Formula & Symmetry & Method & Result \\
\hline
CrK$_{2}$I$_{4}$F & P4/mmm & r²SCAN+U & magnetic moment per atom 0.0 Bohr magnetons per atom \\
BeB2CN4 & I-4 & r²SCAN & volume 6 Å^3/atom \\
OsRbCl$_{6}$ & R$\bar{3}$ & r²SCAN+rVV10 & E$_{f}$ -1.2 eV per atom \\
Co$_{2}$CeP$_{2}$ & I4/mmm & r²SCAN & modulus of rigidity 109 GPa; Young's modulus of elasticity 258 GPa \\
V$_{2}$Sr$_{3}$H$_{2}$O$_{5}$ & Immm & r²SCAN & density 5.04 g/cc; energy above the lowest-energy combination of other phases -14 meV atom⁻¹; cohesive energy per atom 5.21 eV per atom \\
LaCsSe$_{2}$ & R$\bar{3}$m & r²SCAN & E$_{f}$ -2.1 eV per atom \\
NbSiSe$_{4}$Br$_{4}$ & P$\bar{1}$ & HSE & calculated E$_{g}$ 1.8 eV \\
MgCs$_{2}$H$_{4}$ & I4/mmm & GGA-PBE & magnetic moment per atom 0.0 Bohr magnetons per atom \\
SnCr$_{3}$V$_{4}$ & Im$\bar{3}$m & GGA-PBE & E$_{f}$ 0.1 eV per atom \\
InPt$_{2}$La$_{2}$H$_{5}$ & P4/mbm & r²SCAN & E$_{f}$ -0.6 eV per atom \\
La3Lu5O12 & Pm & HSE & calculated minimum direct energy gap 6.21 eV \\
CuBaAgO$_{4}$ & C2/m & r²SCAN & magnetic moment per atom 0.0 Bohr magnetons per atom \\
NiVO3 & P-1 & r²SCANh & electronic band gap (r2SCANh hybrid meta-GGA) 1.96 eV; offset of the lowest direct bandgap above the fundamental bandgap with the r2SCANh hybrid functional 0.09 eV \\
CsBiF6 & Fm-3m & PBE0 & calculated E$_{g}$ 6.8 eV \\
LiSr2Mg & Pm-3m & r²SCAN & magnetic moment per atom 0.0 Bohr magnetons per atom \\
TcReVP & I$\bar{4}$ & GGA-PBEsol & fully quasi-harmonic average linear thermal expansivity at 300 K using the PBEsol functional 6.7 10⁻⁶/K; PBEsol thermal expansion mode cancellation ratio −α$_{neg}$/α$_{pos}$ at 300 K 0.0 % \\